We ran ωB97X-D3(BJ) on the gas-phase oxidative addition Pt(acac)2 + CH3OH → PtH(CH3O)(acac)2 (acac: acetylacetonate) and found that its first reactant's Hirshfeld charge on platinum is 0.34 e, its R_O–H (reacting bond in reactant 2) is 0.96 Å, its MBO(O–H) for the reacting bond in the second reactant is 0.98 and its O Hirshfeld charge (reactant 2) is -0.26 e.

When the gas-phase oxidative addition Pt(PF3)3 + HI → PtHI(PF3)3 is calculated with ωB97X-D3(BJ), the first reactant's Hirshfeld charge on platinum is -0.03 e, the R_I–H (reacting bond in reactant 2) is 1.61 Å, the MBO(I–H) for the reacting bond in the second reactant is 0.99 and the I Hirshfeld charge (reactant 2) is -0.06 e.